DFT results

rhombohedral Bi2Se3 (R-3m), Pb on Bi's site, with the pure elements as reservoirs by HSE06 (remark: not checked against measurements) -> E_form (EF at midgap) 0.04 eV, lowest-formation-energy charge state at midgap -1 e, E_form at the VBM (q = +1) 0.39 eV, E_form at the VBM (q = -1) 0.46 eV
rhombohedral BaTiO3 (R3m), interstitial Mg, with the pure elements as reservoirs by rev-vdW-DF2 with HSE06 band edges (remark: a lower state may be missing; not checked against measurements) -> E_form (EF at midgap) 0.25 eV, lowest-formation-energy charge state at midgap 2 e